First-principles data

gas-phase dissociation PtMe2(cod) → PtMe(cod) + CH3, cod: 1,5-cyclooctadiene by B2GP-PLYP-D3(BJ)//ωB97X-D3(BJ) (remark: not checked against measurements) → D_0 3.08 eV
beta-Si3N4 in P63/m, No. 176, Ge_{Si}-C_{Si}, charge -2, C1 symmetry, local vibrational mode: the highest of 2 found about its light atoms, in a phonon gap by DFT-r2SCAN (remark: further local modes may be missing; may lie within the host's longitudinal optical band) → fraction of the mode's kinetic energy localized on the defect's C atom 0.32, modal KE fraction (N neighbour, 1.50 Å from defect C) 0.17, modal KE fraction (N neighbour, 1.51 Å from defect C) 0.09, squared amplitude of the normalised mass-weighted eigenvector on a nearby Si atom (highest value among 3 such atoms) 0.08, squared amplitude of the normalised mass-weighted eigenvector on a nearby Si atom (2nd largest value among 3 such atoms) 0.07, normalised kinetic energy distribution (KED) weight of the Si atom contributing 3rd most to the mode out of 3 nearby 0.06
amorphous InGaZnO4, O atom (bonded to 2 In and 1 Ga; 3.48 Å from the defect) at interstitial H (charge +1; as a hydroxyl; nearest metals Ga at 2.4 Å, Ga at 2.5 Å, In at 2.5 Å, In at 2.6 Å and Zn at 3.3 Å) by LAK on r2SCAN geometries (remark: such values missed their lab check; a learned potential made the glass) → electric quadrupole coupling constant C_Q of the O-17 nucleus 4.91 MHz
the reaction chain-C6* → CCCC* + C2* on Mo(321), chain-C6: a chain of bare carbon atoms by harmonic transition-state theory on r2SCAN+rVV10//rev-vdW-DF2 (remark: the same calculation in rev-vdW-DF2 missed its lab check on barriers; further bonds break past the saddle) → log10(k1/s⁻¹), forward step, T = 200 °C 8.7, log10(k1/s⁻¹), forward step, T = 300 °C 9.5, log10(k1/s⁻¹), forward step, T = 400 °C 10.1, log₁₀(k_−1/s⁻¹), reverse step, per site with θ = 1 for each reacting adsorbate, T = 300 °C 2.8
the reaction RuO3* → RuO2* + O* on Ru(0001) precovered with 15.7 Si per nm², 1.02 nm² cell by harmonic transition-state theory on r2SCAN+rVV10//rev-vdW-DF2 (remark: the same calculation in rev-vdW-DF2 missed its lab check on clean surfaces' barriers; the surface itself rearranges; an adsorbed state may be short-lived; the barrier may be far too high, as the path may not begin at the reactant's lowest pose; the layer is metastable; only an estimate, as no saddle converged) → log10(k1/s⁻¹), forward step, T = 200 °C 7.7, log10(k1/s⁻¹), forward step, T = 300 °C 8.6, log10(k1/s⁻¹), forward step, T = 400 °C 9.3
Mg and Ti co-doped wurtzite AlN (16.7% and 16.7% of cation sites, respectively), stress-free, Al32Mg8Ti8N48 SQS supercell, one configuration by DFT-HSE06 (remark: the same calculation in r2SCAN+rVV10 missed its lab check) → optical dielectric constant normal to the c-axis 4.72, ε∞ (E ∥ c) 4.97
indium and tantalum co-doped o-ZrO2 (Pbcn), dopant contents 12.5% In and 12.5% Ta of cation sites, stress-free, Zr24In4Ta4O64 SQS supercell, one configuration by r2SCAN+rVV10 (remark: not checked against measurements) → pseudocubic lattice parameter, shortest axis 4.967 Å, second-longest pseudocubic lattice parameter 5.195 Å, largest pseudocubic lattice parameter 5.675 Å
Ir_3 on O-terminated TiN(111), O filling every site of the next N layer, lowest-energy non-flat-lying structure by r2SCAN+rVV10 (remark: an idealized termination) → minimum Ir–Ir distance within the cluster 2.34 Å, minimum distance to surface O atoms 2.02 Å, Q_Bader of the cluster 0.51 e, μ_spin(cluster), Hirshfeld 2.9 Bohr magnetons, cluster/support interaction energy with the isolated cluster kept at its adsorbed geometry (positive for attraction) 3.36 eV
INT2 structure on the aqueous-phase pathway for Si–O scission of SiF3-OSiF3 (a molecular model of SiO2) by the HF2⁻ anion, 3 further explicit waters, etchant at 1 mol/L, associative path; at this point: adduct by ωB97M-V/SMD//B3LYP-D4 → Si(central)–O(leaving) Wiberg index 0.52, IAO partial charge of the central Si 1.99 e, intrinsic atomic orbital (IAO) charge of the departing oxygen -1.04 e
HfO2 in Pca21, La on Hf's site, in its lowest form at each charge by DFT-r2SCAN (remark: not checked against measurements) → min eig(Pij), elastic dipole tensor, q = -1, EF − E_VBM = 0 (positive for expansion) 16.3 eV, intermediate principal value of the elastic dipole tensor (positive = expansive) for charge state -1, Fermi level at the VBM 19.3 eV, largest elastic dipole eigenvalue at charge -1, Fermi energy at the valence-band maximum (positive if the lattice expands) 25.6 eV
aqueous cleavage of the Si-Si bond of SiH(OH)-SiH2 in the ring SiH(OH)(SiH2)3 (a cluster model of amorphous silicon) by water, pure water, 3 explicit water molecules added, direct reaction, no adduct formed by r2SCAN-D4/SMD//B3LYP-D4 (remark: this method missed its lab check) → ΔG‡(25 °C, largest rise from reactants or any earlier minimum) 61.7 kJ/mol, log10 of the Eyring rate constant per bond (s⁻¹) in pure water at 25 °C 2.0
nitrided SiO2 film on the Si(110) substrate, O atom (bonded to 2 Si at 1.62 to 1.66 Å with an angle of 135°; 0.2 Å into the amorphous SiO2 from the interface) in a stack by DFT-HSE06 (remark: one small model of the interface) → net charge on O from ground-state IAO population analysis -0.91 e